Compound	Space group	Case	Method	Remark	Result
Cu$_{2}$O(100) with a bridging OH density of 5.6 nm⁻², as a model of the native oxide on Cu	-	reaction Ti(NMe2)4 → Ti(NMe2)3* + NMe2* (with further changes of bonds; Ti(NMe2)4 = tetrakis(dimethylamido)titanium), in-plane cell area 1.43 nm²	HSE06-D3(BJ)//r²SCAN+rVV10	r2SCAN+rVV10 missed its lab check on barriers	reaction barrier from the adsorbed state 0.76 eV; apparent barrier (transition state vs. separated reactants) -0.49 eV
adsorbed C$_{2}$H$_{5}$ on Rh(211)	-	-	RPBE//rev-vdW-DF2	the same calculation in rev-vdW-DF2 missed its lab check	ΔE$_{f}$ [CH$_{4}$(g)/H$_{2}$(g) reference] 1.36 eV
tungsten	Pm$\bar{3}$n	Al$_{\mathrm{W}}$, lowest-energy inequivalent site	PBEsol on r²SCAN geometries	not checked against measurements	impurity formation energy of Al with μ_Al = E$_{bulk}$(Al) 0.12 eV
β-Si3N4(0001) with 6.0 NH2 and 6.0 NH per nm²	-	reaction N-SiH2I* + H → N-SiHI* + H2 (hydrogen abstraction by a radical; following N-H* + SiH2I2 → N-SiH2I* + HI; the grafted Si is bonded to one NH of the surface), 1.50 nm² cell	HSE06-D3(BJ)//r²SCAN+rVV10 with a ωB97M-V cluster correction	not checked against measurements; no other adsorption site was searched	adsorption energy E$_{ads}$ of the reactant (negative = exothermic) 0.05 eV